NbPdSi in Pnma, +2% equibiaxial strain in (001); PET-OMAD-S (machine-learned potential); volume: 15 Å^3/atom